compound; space group; case; theory; remark; result
Ge (germanium); -; Ti_i center, charge state +2, total spin S = 1, near-C₃ᵥ symmetry, experimental lattice constants; r2SCAN on HSE06 geometries; a mean over unlike nuclei or directions; "net spin on all the Ge atoms 0.56 electrons; net spin on all the Ti atoms 1.44 electrons"
hexagonal germania; -; Hf_Ge–V_Ge pair, q = -1, S = 1/2, approximately C1 symmetry; PBEsol on HSE06 geometries; -; "net spin on all the Ge atoms 0.00 electrons; net spin on all the Hf atoms 0.00 electrons; net spin on all the O atoms 1.00 electrons"
zinc-blende GeSi; -; Sn_Ge–H_i pair, chemically ordered alloy, defect charge 0, spin state S = 1/2, approximate point group C3v; DFT-HSE06; "this charge is never the stable one; sensitive to the k-mesh"; "net spin on all the Ge atoms 0.29 electrons; net spin on all the H atoms 0.06 electrons; net spin on all the Si atoms 0.38 electrons; net spin on all the Sn atoms 0.26 electrons"
hexagonal La2O3; P-3m1; Ge on La's site next to N on O's site, charge +3, spin 1/2, on the O site with 4 La at a mean 2.39 Å, about C1 symmetry; r2SCAN on HSE06 geometries; -; "net spin on all the Ge atoms 0.00 electrons; net spin on all the La atoms 0.01 electrons; net spin on all the N atoms 0.62 electrons; net spin on all the O atoms 0.36 electrons"